Task: estimate the HSE06 hybrid DFT result for the O-S pair (O_N–S_N) in BN (F-43m) (ground-state structure at each charge state q) (remark: the pair may not be bound; not checked against measurements).
Answer: transition level above valence band (+2/0) 4.39 eV, pressure coefficient of the transition level's height above the valence band (+2/0) 9 meV/GPa and pressure coefficient of the transition level's depth below the conduction band (+2/0) -5 meV/GPa

Q: What does DFT (PBEsol) give for cleavage along the (01-12) plane of Co (P63/mmc) (cleaved between atomic layers spaced 0.97 Å apart)?
A: The rigid separation energy (at a rigid opening of 1.4 Å) is 4.183 J/m², the rigid separation energy (at a rigid opening of 1.9 Å) is 5.100 J/m², the rigid separation energy (at a rigid opening of 2.6 Å) is 5.763 J/m², the rigid separation energy (at a rigid opening of 3.6 Å) is 6.082 J/m² and the rigid separation energy (rigidly separated, far apart) is 6.156 J/m².

Task: estimate the HSE06 on r2SCAN geometries result for an O atom (bonded to 3 In; 3.25 Å from the defect) at an O vacancy with one H 2.9 Å away (charge -1; as H on metal; the missing O was bonded to 2 Ga and 1 Zn; the metals nearest to the vacant site are In at 2.1 Å, In at 2.1 Å, Zn at 2.2 Å, Zn at 3.3 Å and Ga at 3.4 Å) in a-InGaZnO (In:Ga:Zn = 2:1:2) (remark: such values missed their lab check; a learned potential made the glass; it may ionize in a larger cell; metals trap two of the electrons, and in HSE06 such forms are almost never as stable as charge +1; includes a lasting rearrangement of the glass).
Answer: quadrupole coupling C_Q of ¹⁷O 3.98 MHz

Task: estimate the RPBE//rev-vdW-DF2 result for formation of cyclo[C(CH)CHCHCHCH]* and H* from cyclo[C(CH2)CHCHCHCH]* on the Ir(100) facet (remark: not checked against measurements).
Answer: reaction energy (each species adsorbed separately) 0.24 eV